First-principles data

Crystal; Symmetry; Case; Method; Nuclear quadrupole coupling constant of ¹¹B [MHz]; Nuclear quadrupole coupling asymmetry η; Voronoi atomic spin population ρ [electrons]; s-orbital spin population in the atom's PAW sphere [electrons]; p-orbital spin population in the atom's PAW sphere [electrons]
h-boron nitride; P63/mmc; N–Al complex (N_{B}–Al_{B}), at the measured lattice, charge +1, spin 1/2, about C1 symmetry, nucleus: B with 3 N at 1.43 to 1.48 Å, 2.47 Å from the atom with the most spin; DFT-HSE06; 3.45; 0.39; 0.009; -0.001; 0.001